Q: What does optB88-vdW on rev-vdW-DF2 geometries give for an ordered monolayer of the thiol C10H5F17S (R-SH → RS* + H*, R = 1H,1H,2H,2H-perfluorodecyl, H* on a surface anion) on clean (001) surface of monoclinic HfO2 (molecules packed at 3.79 per nm², 1 to a cell) (remark: this kind of calculation missed its lab check; such changes were mostly too negative)?
A: The work function change upon coating (vacuum level shift, no band bending) is 0.37 eV.